First-principles data

## wurtzite AlN (space group No. 186), cobalt at the aluminum position, charge 0, spin 2, about Cs symmetry, nucleus: N with 3 Al at 1.88 Å and 1 Co at 1.96 Å, 1.96 Å from the atom with the most spin
r²SCAN on HSE06 geometries results
remark: in a test radical the isotropic part was over 25% off the all-electron value
a_iso(¹⁴N): 7.09 MHz
axial part b of the ¹⁴N hyperfine interaction (A∥ = a_iso + 2b): 1.60 MHz

## c-BN, zinc at the boron position, charge +1, spin 1, about C3v symmetry, nucleus: N with 3 B at 1.52 to 1.54 Å and 1 Zn at 1.83 Å, with the most spin, mean of 3 alike
r²SCAN on HSE06 geometries results
remark: in a test radical the isotropic part was over 25% off the all-electron value
a_iso(¹⁴N): 7.31 MHz
axial part b of the ¹⁴N hyperfine interaction (A∥ = a_iso + 2b): 6.17 MHz

## β-N4Si3, silver at an interstitial site, charge -2, spin 1/2, about Cs symmetry, nucleus: N with 3 Si at 1.67 to 1.74 Å, 3.98 Å from the atom with the most spin
r²SCAN on HSE06 geometries results
remark: this charge is never the stable one; in a test radical the isotropic part was over 25% off the all-electron value
a_iso(¹⁴N): 7.34 MHz
axial part b of the ¹⁴N hyperfine interaction (A∥ = a_iso + 2b): 0.58 MHz

## alpha-GaN, ruthenium at an interstitial site, charge +1, spin 1/2, about Cs symmetry, nucleus: N with 4 Ga at 1.92 to 2.03 Å and 1 Ru at 2.50 Å, 2.5 Å from the atom with the most spin
PBEsol on HSE06 geometries results
remark: this charge is never the stable one
a_iso(¹⁴N): 72.0 MHz
axial part b of the ¹⁴N hyperfine interaction (A∥ = a_iso + 2b): 5.68 MHz
Voronoi spin population of the atom: 0.135 electrons